compound; symmetry; functional; computed least direct gap [eV]; computed band gap with spin-orbit coupling [eV]
MnUO4 (manganese uranate); Imma; r2SCAN+U; 0.77; 0.56